Computed values

Sc$_{2}$FeIrGa$_{4}$ in Amm2, no. 38
functional: DFT (r2SCAN)
net magnetic moment: 0.00 μB per atom

Sc5Zr4 in I4/mmm
functional: DFT (r2SCAN)
net magnetic moment: 0.00 μB per atom

Gd$_{2}$Ag$_{2}$SeS$_{3}$ in Cm, no. 8
functional: DFT (r2SCAN)
net magnetic moment: 0.00 μB per atom

strontium rhodium tin oxide Sr2RhSnO6 in P21/c
functional: DFT (r2SCAN)
net magnetic moment: 0.00 μB per atom

HfTi$_{3}$In$_{4}$ in Pmma, no. 51
functional: DFT (r2SCAN)
net magnetic moment: 0.00 μB per atom

Y$_{3}$ScZn$_{2}$ in Pmc2$_{1}$, no. 26
functional: DFT (r2SCAN)
net magnetic moment: 0.00 μB per atom

RbTlFeCl$_{5}$ in C2/c, no. 15
functional: r2SCAN+U+rVV10
net magnetic moment: 0.00 μB per atom

EuTa2O6 in Pnma
functional: DFT (r2SCAN)
net magnetic moment: 0.00 μB per atom

MoMnP in Pnma, no. 62
functional: DFT (r2SCAN)
net magnetic moment: 0.00 μB per atom

Y$_{2}$Cr$_{4}$Ge$_{3}$C$_{3}$ in C2/c, no. 15
functional: DFT (r2SCAN)
net magnetic moment: 0.00 μB per atom

K2YPaS4 in P2/m
functional: r2SCAN+rVV10
net magnetic moment: 0.00 μB per atom

C14 Laves phase TiFe$_{2}$ in P6$_{3}$/mmc, no. 194
functional: DFT (r2SCAN)
net magnetic moment: 1.14 μB per atom

GdPd$_{2}$Si in Pnma, no. 62
functional: DFT (r2SCAN)
net magnetic moment: 1.81 μB per atom

Li$_{4}$CoSnO$_{6}$ in C2, no. 5
functional: r2SCAN+U
net magnetic moment: 0.00 μB per atom

ScZr$_{3}$Al$_{2}$ in Pnma, no. 62
functional: DFT (r2SCAN)
net magnetic moment: 0.00 μB per atom

La$_{3}$NiGeS$_{7}$ in P1, no. 1
functional: DFT (r2SCAN)
net magnetic moment: 0.00 μB per atom

SrCrMnP2 in I-4m2
functional: DFT (r2SCAN)
net magnetic moment: 0.00 μB per atom

KTl$_{2}$NpBr$_{6}$ in P2$_{1}$/c, no. 14
functional: r2SCAN+rVV10
net magnetic moment: 0.40 μB per atom

Ti$_{2}$Cu in Cmcm, no. 63
functional: DFT (r2SCAN)
net magnetic moment: 0.00 μB per atom

TlSrPuBr6 in P-31c
functional: r2SCAN+rVV10
net magnetic moment: 0.56 μB per atom

Ti$_{6}$BiSb in Amm2, no. 38
functional: DFT (r2SCAN)
net magnetic moment: 0.00 μB per atom

Na$_{2}$AgZrF$_{8}$ in Cmmm, no. 65
functional: DFT (r2SCAN)
net magnetic moment: 0.00 μB per atom

Cs$_{2}$CrCl$_{5}$ in P4/mmm, no. 123
functional: r2SCAN+U+rVV10
net magnetic moment: 0.00 μB per atom

Li2Pb2CuB4O10 in C2/c
functional: r2SCAN+U
net magnetic moment: 0.05 μB per atom